Bi_3 cluster on the clean AlN(10-10) surface, lowest-energy isomer identified, without surface reaction by DFT (PBEsol) (remark: the same calculation in r2SCAN+rVV10 missed its lab check) => binding energy per atom relative to isolated adatoms (positive = bound) 0.77 eV, energy cost of splitting off one atom as an isolated adatom 0.75 eV, E_bind per atom, free-atom reference (positive = stable) 2.97 eV
α-Al2O3(0001)-supported Rh_6 cluster (bare support), lowest-energy isomer identified, without surface reaction by DFT (PBEsol) (remark: the same calculation in r2SCAN+rVV10 missed its lab check; the flat form isn't level) => binding energy per atom relative to isolated adatoms (positive = bound) 1.99 eV, energy cost of splitting off one atom as an isolated adatom 2.59 eV, E_f/atom, referenced to the bulk metal 2.21 eV, E_bind per atom, free-atom reference (positive = stable) 4.46 eV, E_4 + E_2 − E_N (adsorbed clusters, N the total number of atoms) 3.40 eV, E_3 + E_3 − E_N (adsorbed clusters, N the total number of atoms) 4.47 eV
5-atom platinum cluster on the (0001) surface of cobalt, lowest-energy isomer identified, without surface reaction by r²SCAN+rVV10 (remark: this method missed its lab check; a larger cell may hold a lower, longer shape) => binding energy per atom relative to isolated adatoms (positive = bound) 0.44 eV, energy cost of splitting off one atom as an isolated adatom 0.70 eV, E_f/atom, referenced to the bulk metal 0.30 eV, E_bind per atom, free-atom reference (positive = stable) 5.81 eV, E_3 + E_2 − E_N (adsorbed clusters, N the total number of atoms) 0.78 eV
a 2-atom Ta cluster on 4H-SiC(0001), with one H on each top Si atom, lowest form found, including any reaction with the surface by r²SCAN+rVV10 (remark: this method missed its lab check; it reacts with the surface, and a lower structure may well be missing) => binding energy per atom relative to isolated adatoms (positive = bound) 1.16 eV, E_f/atom, referenced to the bulk metal 3.39 eV, E_bind per atom, free-atom reference (positive = stable) 4.92 eV
Ni_5/β-Mo2N(001) (bare surface), lowest-energy isomer identified, without surface reaction by RPBE (remark: the same calculation in r2SCAN+rVV10 missed its lab check; the flat form isn't level) => binding energy per atom relative to isolated adatoms (positive = bound) 0.11 eV, energy cost of splitting off one atom as an isolated adatom 0.02 eV, E_f/atom, referenced to the bulk metal 0.50 eV, E_bind per atom, free-atom reference (positive = stable) 3.64 eV
m-HfO2(-111)-supported In_6 cluster (bare support), lowest-energy isomer identified, without surface reaction by DFT (PBEsol) (remark: the same calculation in r2SCAN+rVV10 missed its lab check; a larger cell may hold a lower, longer shape; the flat form isn't level) => binding energy per atom relative to isolated adatoms (positive = bound) 0.67 eV, energy cost of splitting off one atom as an isolated adatom 0.89 eV, E_bind per atom, free-atom reference (positive = stable) 2.08 eV, E_4 + E_2 − E_N (adsorbed clusters, N the total number of atoms) 1.25 eV, E_3 + E_3 − E_N (adsorbed clusters, N the total number of atoms) 1.25 eV
4-atom rhodium cluster on the (0001) surface of ruthenium, lowest-energy isomer identified, without surface reaction by DFT (PBEsol) (remark: the same calculation in r2SCAN+rVV10 missed its lab check; a larger cell may hold a lower, longer shape) => binding energy per atom relative to isolated adatoms (positive = bound) 0.40 eV, energy cost of splitting off one atom as an isolated adatom 0.62 eV, E_f/atom, referenced to the bulk metal 0.56 eV, E_bind per atom, free-atom reference (positive = stable) 6.12 eV, E_2 + E_2 − E_N (adsorbed clusters, N the total number of atoms) 0.90 eV
Al cluster (n = 4) deposited on α-cristobalite SiO2(101) with 4.9 Q³ (single) silanols per nm², lowest-energy isomer identified, without surface reaction by DFT (PBEsol) (remark: the same calculation in r2SCAN+rVV10 missed its lab check; rests on an intact structure that is metastable against reacting with the surface) => binding energy per atom relative to isolated adatoms (positive = bound) 1.19 eV, E_f/atom, referenced to the bulk metal 1.82 eV, E_bind per atom, free-atom reference (positive = stable) 1.99 eV, E_2 + E_2 − E_N (adsorbed clusters, N the total number of atoms) 2.93 eV
a 4-atom Sn cluster on bare TiN(111), ending in Ti, lowest form found, unreacted with the surface by r²SCAN+rVV10 (remark: this method missed its lab check; the program warned about an electronic state; the slab's magnetism may be an artefact) => binding energy per atom relative to isolated adatoms (positive = bound) 0.18 eV, energy cost of splitting off one atom as an isolated adatom 0.26 eV, E_bind per atom, free-atom reference (positive = stable) 4.71 eV, E_2 + E_2 − E_N (adsorbed clusters, N the total number of atoms) 0.07 eV
a 4-atom Ti cluster on Si(111), with one CH3 on each top Si atom, lowest form found, unreacted with the surface by HSE06+D3(BJ)//r²SCAN+rVV10 (remark: the same calculation in r2SCAN+rVV10 missed its lab check; an atom lies within the surface; includes the cost of raising sunken adatoms to the surface; a much lower form may have been missed; rests on an intact structure that is metastable against reacting with the surface; the program warned about an electronic state) => binding energy per atom relative to isolated adatoms (positive = bound) -0.52 eV
a 3-atom Mo cluster on θ-TaN(0001), with a full layer of NH in the places of the next N, lowest form found, unreacted with the surface by r²SCAN+rVV10 (remark: this method missed its lab check; rests on an intact structure that is metastable against reacting with the surface; the program warned about an electronic state; the slab's magnetism may be an artefact; an idealized termination) => binding energy per atom relative to isolated adatoms (positive = bound) 0.53 eV, energy cost of splitting off one atom as an isolated adatom 1.40 eV, E_f/atom, referenced to the bulk metal 2.70 eV, E_bind per atom, free-atom reference (positive = stable) 3.29 eV
W_6 cluster on the clean GaN(10-10) surface, lowest-energy isomer identified, without surface reaction by r²SCAN+rVV10 (remark: this method missed its lab check; a larger cell may hold a lower, longer shape; the flat form isn't level) => binding energy per atom relative to isolated adatoms (positive = bound) 1.64 eV, E_f/atom, referenced to the bulk metal 2.51 eV, E_bind per atom, free-atom reference (positive = stable) 5.84 eV, E_3 + E_3 − E_N (adsorbed clusters, N the total number of atoms) 3.81 eV
Ir_5/ML-MoS2 (ML = monolayer), lowest-energy isomer identified, without surface reaction by DFT (PBEsol) (remark: the same calculation in r2SCAN+rVV10 missed its lab check; the program warned about an electronic state) => binding energy per atom relative to isolated adatoms (positive = bound) 1.47 eV, energy cost of splitting off one atom as an isolated adatom 2.25 eV, E_f/atom, referenced to the bulk metal 2.82 eV, E_bind per atom, free-atom reference (positive = stable) 5.56 eV
a 2-atom Ta cluster on monolayer 1T-HfS2, lowest form found, unreacted with the surface by r²SCAN+rVV10 (remark: this method missed its lab check; rests on an intact structure that is metastable against reacting with the surface) => binding energy per atom relative to isolated adatoms (positive = bound) -0.39 eV, energy cost of splitting off one atom as an isolated adatom -0.78 eV, E_f/atom, referenced to the bulk metal 3.51 eV, E_bind per atom, free-atom reference (positive = stable) 4.79 eV
cluster of 2 Ta atoms on a single layer of 1T-PtSe2, lowest-energy configuration found, surface reaction allowed by HSE06+D3(BJ)//r²SCAN+rVV10 (remark: the same calculation in r2SCAN+rVV10 missed its lab check; an atom lies within the surface; it reacts with the surface, and a lower structure may well be missing) => binding energy per atom relative to isolated adatoms (positive = bound) 0.58 eV, E_bind per atom, free-atom reference (positive = stable) 7.95 eV
Mo_3/ML-MoSe2 (ML = monolayer), lowest-energy isomer identified, without surface reaction by DFT (PBEsol) (remark: the same calculation in r2SCAN+rVV10 missed its lab check; rests on an intact structure that is metastable against reacting with the surface; the flat form isn't level) => binding energy per atom relative to isolated adatoms (positive = bound) 2.22 eV, energy cost of splitting off one atom as an isolated adatom 3.21 eV, E_f/atom, referenced to the bulk metal 3.63 eV, E_bind per atom, free-atom reference (positive = stable) 3.49 eV
3-atom cobalt cluster on the (0001) surface of titanium, lowest-energy isomer identified, without surface reaction by RPBE (remark: the same calculation in r2SCAN+rVV10 missed its lab check; the slab's magnetism may be an artefact; its magnetic state differs between methods) => binding energy per atom relative to isolated adatoms (positive = bound) 0.04 eV, energy cost of splitting off one atom as an isolated adatom 0.11 eV, E_f/atom, referenced to the bulk metal -0.02 eV, E_bind per atom, free-atom reference (positive = stable) 4.37 eV
m-ZrO2(-111)-supported Cu_6 cluster (bare support), lowest-energy isomer identified, without surface reaction by DFT (PBEsol) (remark: the same calculation in r2SCAN+rVV10 missed its lab check) => binding energy per atom relative to isolated adatoms (positive = bound) 1.42 eV, energy cost of splitting off one atom as an isolated adatom 2.02 eV, E_f/atom, referenced to the bulk metal 1.21 eV, E_bind per atom, free-atom reference (positive = stable) 2.86 eV, E_4 + E_2 − E_N (adsorbed clusters, N the total number of atoms) 1.62 eV, E_3 + E_3 − E_N (adsorbed clusters, N the total number of atoms) 2.61 eV
Rh_2 cluster on the clean RuO2(110) surface, lowest-energy isomer identified, without surface reaction by r²SCAN+rVV10 (remark: this method missed its lab check; the slab's magnetism may be an artefact) => binding energy per atom relative to isolated adatoms (positive = bound) 0.47 eV, energy cost of splitting off one atom as an isolated adatom 0.93 eV, E_f/atom, referenced to the bulk metal 2.08 eV, E_bind per atom, free-atom reference (positive = stable) 3.71 eV
homoepitaxial Cu cluster of 5 atoms on Cu(111), lowest-energy isomer identified, without surface reaction by RPBE (remark: the same calculation in r2SCAN+rVV10 missed its lab check) => binding energy per atom relative to isolated adatoms (positive = bound) 0.26 eV, energy cost of splitting off one atom as an isolated adatom 0.46 eV, E_f/atom, referenced to the bulk metal 0.44 eV, E_bind per atom, free-atom reference (positive = stable) 2.60 eV, E_3 + E_2 − E_N (adsorbed clusters, N the total number of atoms) 0.72 eV
4-atom tungsten cluster on the (110) surface of tantalum, lowest-energy isomer identified, without surface reaction by RPBE (remark: the same calculation in r2SCAN+rVV10 missed its lab check) => binding energy per atom relative to isolated adatoms (positive = bound) 0.55 eV, energy cost of splitting off one atom as an isolated adatom 1.02 eV, E_f/atom, referenced to the bulk metal 1.02 eV, E_bind per atom, free-atom reference (positive = stable) 6.63 eV, E_2 + E_2 − E_N (adsorbed clusters, N the total number of atoms) 1.32 eV
a 2-atom Au cluster on monolayer h-BN, lowest form found, unreacted with the surface by DFT (PBEsol) (remark: the same calculation in r2SCAN+rVV10 missed its lab check; a cluster changed between flat and heaped in this method) => binding energy per atom relative to isolated adatoms (positive = bound) 1.41 eV, energy cost of splitting off one atom as an isolated adatom 2.82 eV, E_f/atom, referenced to the bulk metal 1.92 eV, E_bind per atom, free-atom reference (positive = stable) 1.82 eV
a 5-atom Mo cluster on Ag(111), lowest form found, unreacted with the surface by RPBE (remark: the same calculation in r2SCAN+rVV10 missed its lab check; rests on an intact structure that is metastable against reacting with the surface) => binding energy per atom relative to isolated adatoms (positive = bound) 2.01 eV, energy cost of splitting off one atom as an isolated adatom 2.53 eV, E_f/atom, referenced to the bulk metal 2.21 eV, E_bind per atom, free-atom reference (positive = stable) 3.45 eV, E_3 + E_2 − E_N (adsorbed clusters, N the total number of atoms) 2.08 eV
Cu_2 cluster on the clean MgO(100) surface, lowest-energy isomer identified, without surface reaction by DFT (PBEsol) (remark: the same calculation in r2SCAN+rVV10 missed its lab check) => binding energy per atom relative to isolated adatoms (positive = bound) 0.81 eV, energy cost of splitting off one atom as an isolated adatom 1.62 eV, E_f/atom, referenced to the bulk metal 2.04 eV, E_bind per atom, free-atom reference (positive = stable) 2.04 eV